Computed values

PBEsol predicts that Na2CeYSe4 (010) (C2/m) (4.2 Å film) has a γ_surf of 0.62 J/m².
vdW-DF-cx gives TiNbO4 (100) (Cmmm) (13.2 Å film) a work function Φ of 4.92 eV.
PBEsol predicts that SrMnO3 (P63/mmc) (remark: not the ground state) has a maximum site-projected spin moment of 2.387 μB. In the lab, SrMnO3 (cubic perovskite, Pm-3m) shows an ordered moment of 2.6 μB (for Mn).
PBE predicts that Al3InP2Sb2 (010) (Cm) (4.2 Å film) has an electron affinity (EA) of 3.66 eV.
HSE06 gives NiO (Fm-3m) (remark: not the ground state) a net magnetization of 1.00 μ_B/atom.
SevenNet-l3i5 (machine-learned potential) predicts that the point defect V_Ir (q = 0) (next to 9 Ir and 3 Ru) in RuIr6 (C2/m) (28-atom cell, Ru-rich) has an E_f of 1.31 eV.
PBE gives SrAl4 (100) (I4/mmm) (4.4 Å film) (remark: doubtful) a DOS near E_F (about ±0.2 eV) of 0.597 states/eV per atom.
LDA predicts that Ni3Sn2Bi2 (110) (C2/m) (3.9 Å film) (remark: doubtful: it includes the strain energy of another functional's geometry) has a γ_surf of 1.10 J/m².
PW91 gives scandium orthoaluminate (ScAlO3) (R3c) a computed electronic band gap of 4.73 eV.
PBE predicts that the point defect Fe_Li (q = 0) (site 1 of 2) in Li2FeNiO4 (I-4m2) (32-atom cell, from the pure elements) (remark: doubtful: it includes the strain energy of another functional's geometry) has an E_f of 2.67 eV.
PBE gives a (001) film of RhGe (about 10 Å thick, with Si for the outermost Ge) an average distance from each atom to its closest neighbor of 2.409 angstrom, an out-of-plane distance between the outermost atoms of 7.955 angstrom and a minimum distance d_min from a substitution site to any atom in the rest of the slab of 2.328 angstrom.
LDA predicts that the (010) surface of In2AlAs2Sb (Imm2) (4.3 Å film) has an electron affinity (EA) of 3.98 eV.
PBEsol predicts that ordered Cd0.5Zn0.5Se (11-20) (P3m1) (8.3 Å film) has an ionization energy of 5.83 eV.
HSE06 gives the point defect V_O (q = 0) (site 1 of 4) in silicon(IV) oxide (SiO2) (P2_1) (36-atom cell) a computed widest DOS gap near the Fermi level E_F of 6.863 eV and a computed HOMO-LUMO energy gap ΔE_HL of 6.863 eV. When undoped SiO2 (phase not stated) is measured, the band gap is 9.0 eV (300 K).
PBE predicts that PdNiGeSi (010) (Pmn2_1) (5.7 Å film) has a DOS near E_F (about ±0.2 eV) of 0.566 states/eV per atom.
PBEsol gives the point defect V_Mo (q = 0) in TaWMoN3 (P3m1) (24-atom cell) an average nearest-neighbor outward relaxation at the defect site of 0.034 angstrom and a maximum displacement of a host atom from its unrelaxed position of 0.093 angstrom.